Zr-doped SrTiO3 perovskite (1 Zr replacing Ti per 4 f.u.), (111) film at 0% biaxial strain, space group P1, pseudocubic axes a ≤ b ≤ c | r2SCAN+rVV10 (remark: not checked against measurements; for one orientation of the dopants) | lattice constant a 3.941 Å | lattice constant b 3.941 Å | lattice constant c 3.981 Å | volume per formula unit 61.82 Å³ | mean bond angle at the anions that join octahedra 167.1 degrees | largest deviation of a cell angle from 90° 0.3 degrees
amorphous SiO2 with 4.1 Si-CH3 per nm², Hf atom (in a molecule with no bond to the surface; bonded to 3 N and 5 C) of intact adsorbed HfCp(NMe2)3, coverage 0.69 per nm² | PBEsol ΔSCF on r2SCAN+rVV10 geometries (remark: its lab check passed, but had no case like this; one small patch, and a learned potential made the glass; its calibration, in a metal, may not carry over; less sure for a transition metal in a compound) | core-level Hf 4f7/2 binding energy (from the vacuum level of the adsorbate-free surface, calibrated to one measured line) 19.50 eV